| crystal | case | method | remark | result |
|---|---|---|---|---|
| hydroxylated m-HfO2(-111) with terminal and bridging OH coverages of 2.3 and 2.3 nm⁻² | Cl atom (bonded to Hf of the surface) of reacted WCl6 (split into Cl5W (on Hf and O) and Cl (on Hf)), adsorbed at a surface density of 0.76 × 10¹⁴ per cm² | r2SCAN+rVV10 | other products may be lower | distance from adsorbate Cl to the bonded surface Hf atom 2.47 Å; height z (z = 0 at the top heavy atom of the adsorbate-free surface) 0.9 Å |
| α-cristobalite SiO2(101) slab with single (Q3) silanols at a coverage of 4.9 nm⁻² | Cl atom (in Cl2Hf; bonded to Hf; accepting an H bond from O; one of 2 alike) of the adsorbed product of the step O-HfCl3* + H → O-HfCl2* + HCl (earlier: HfCl4 binds at O-H and loses Cl as HCl), adsorbed at a surface density of 0.61 × 10¹⁴ per cm² | r2SCAN+rVV10 | the product may have lower forms | Cl–Hf bond length 2.41 Å; r(H···A) as hydrogen-bond acceptor from O–H 2.28 Å; height z (z = 0 at the top heavy atom of the adsorbate-free surface) 1.5 Å |